{"formula": "tetragonal Pt4Sc5Mg(101) slab", "sg": "P4/mmm, No. 123", "case": "9.8 Å film", "xc": "r2SCAN meta-GGA", "work function [eV]": 3.84}
{"formula": "orthorhombic Ga5N2P3(100) slab", "sg": "Imm2, No. 44", "case": "5.4 Å film", "xc": "HSEsol", "electron affinity [eV]": 4.30}